{"formula": "In5Bi2Te", "sg": "Cm", "xc": "Meep, on r²SCAN+rVV10", "193 nm extinction ratio as a wire-grid polarizer [dB]": 7.1, "WGP transmittance at 193 nm [%]": 26}
{"formula": "V₈O", "sg": "P4₂/mnm", "xc": "Meep, on r²SCAN+rVV10", "193 nm extinction ratio as a wire-grid polarizer [dB]": 11.7, "WGP transmittance at 193 nm [%]": 30}
{"formula": "AuSn₃Se₂", "sg": "I4/mmm", "xc": "Meep, on r²SCAN+rVV10", "193 nm extinction ratio as a wire-grid polarizer [dB]": 8.4, "WGP transmittance at 193 nm [%]": 23}
{"formula": "Co24Pt5", "sg": "I4/m", "case": "gap: HSE06, wavelength: 193, period: 100, width: 30, height: 150", "xc": "Meep, on r²SCAN", "193 nm extinction ratio as a wire-grid polarizer [dB]": 14.1, "WGP transmittance at 193 nm [%]": 26}
{"formula": "B1 YAs", "case": "gap: HSE06, wavelength: 193, period: 100, width: 30, height: 150", "xc": "Meep, on PBEsol", "193 nm extinction ratio as a wire-grid polarizer [dB]": 20.7, "WGP transmittance at 193 nm [%]": 30}
{"formula": "Pr6OsO12", "sg": "R-3", "xc": "Meep, on r²SCAN with the gap of HSE06", "193 nm extinction ratio as a wire-grid polarizer [dB]": 7.9, "WGP transmittance at 193 nm [%]": 58}
{"formula": "ZrCr₂", "sg": "Cmcm", "xc": "Meep, on r²SCAN", "193 nm extinction ratio as a wire-grid polarizer [dB]": 13.2, "WGP transmittance at 193 nm [%]": 29}
{"formula": "GaSnSb", "sg": "I4mm", "case": "gap: HSE06, wavelength: 193, period: 100, width: 30, height: 300", "xc": "Meep, on r²SCAN+rVV10", "193 nm extinction ratio as a wire-grid polarizer [dB]": 12.2, "WGP transmittance at 193 nm [%]": 20}
{"formula": "Mg₅Au₄Bi", "sg": "P4/mmm", "case": "gap: HSE06, wavelength: 193, period: 100, width: 30, height: 150", "xc": "Meep, on PBEsol", "193 nm extinction ratio as a wire-grid polarizer [dB]": 6.2, "WGP transmittance at 193 nm [%]": 21}
{"formula": "Zr₂NiAs", "sg": "P2₁/m", "xc": "Meep, on r²SCAN+rVV10", "193 nm extinction ratio as a wire-grid polarizer [dB]": 22.0, "WGP transmittance at 193 nm [%]": 30}
{"formula": "VFe", "sg": "Fd-3m", "xc": "Meep, on r²SCAN", "193 nm extinction ratio as a wire-grid polarizer [dB]": 11.1, "WGP transmittance at 193 nm [%]": 28}
{"formula": "MnV₂O₅", "sg": "Cmcm", "xc": "Meep, on r²SCAN+U with the gap of HSE06", "193 nm extinction ratio as a wire-grid polarizer [dB]": 36.4, "WGP transmittance at 193 nm [%]": 29}
{"formula": "Gd2HfO5", "sg": "Cmcm", "xc": "Meep, on r²SCAN with the gap of HSE06", "193 nm extinction ratio as a wire-grid polarizer [dB]": 5.9, "WGP transmittance at 193 nm [%]": 62}
{"formula": "orthorhombic InS", "sg": "Pnnm", "xc": "Meep, on r²SCAN+U+rVV10 with the gap of HSE06", "193 nm extinction ratio as a wire-grid polarizer [dB]": 24.0, "WGP transmittance at 193 nm [%]": 29}
{"formula": "Bi₅Se₅S₂", "sg": "C2/m", "xc": "Meep, on r²SCAN+rVV10", "193 nm extinction ratio as a wire-grid polarizer [dB]": 8.6, "WGP transmittance at 193 nm [%]": 23}
{"formula": "Dy2CoGa6", "sg": "Fm-3m", "xc": "Meep, on r²SCAN", "193 nm extinction ratio as a wire-grid polarizer [dB]": 16.6, "WGP transmittance at 193 nm [%]": 34}
{"formula": "Ni₆H", "sg": "P-3m1", "xc": "Meep, on r²SCAN", "193 nm extinction ratio as a wire-grid polarizer [dB]": 12.9, "WGP transmittance at 193 nm [%]": 25}
{"formula": "Sc₂C", "sg": "P-3m1", "case": "gap: HSE06, wavelength: 193, period: 100, width: 30, height: 150", "xc": "Meep, on r²SCAN", "193 nm extinction ratio as a wire-grid polarizer [dB]": 25.9, "WGP transmittance at 193 nm [%]": 28}
{"formula": "GaTaBr₈", "sg": "Cmcm", "xc": "Meep, on r²SCAN with the gap of HSE06", "193 nm extinction ratio as a wire-grid polarizer [dB]": 12.1, "WGP transmittance at 193 nm [%]": 49}
{"formula": "Sc2Mg2Zr", "sg": "I4/mmm", "xc": "Meep, on r²SCAN", "193 nm extinction ratio as a wire-grid polarizer [dB]": 5.8, "WGP transmittance at 193 nm [%]": 24}
{"formula": "tetradymite (Bi₂Te₂S)", "sg": "R-3m", "xc": "Meep, on r²SCAN+rVV10 with the gap of HSE06", "193 nm extinction ratio as a wire-grid polarizer [dB]": 2.1, "WGP transmittance at 193 nm [%]": 16}
{"formula": "Cu3Nb2O8", "sg": "P-1", "case": "gap: own, wavelength: 193, period: 100, width: 30, height: 150", "xc": "Meep, on r²SCAN", "193 nm extinction ratio as a wire-grid polarizer [dB]": 25.9, "WGP transmittance at 193 nm [%]": 33}
{"formula": "Ba", "sg": "Im-3m", "xc": "Meep, on r²SCAN", "193 nm extinction ratio as a wire-grid polarizer [dB]": -10.0, "WGP transmittance at 193 nm [%]": 4}
{"formula": "CaMg₂Ga₂Sn₂", "sg": "Immm", "xc": "Meep, on r²SCAN", "193 nm extinction ratio as a wire-grid polarizer [dB]": 6.7, "WGP transmittance at 193 nm [%]": 27}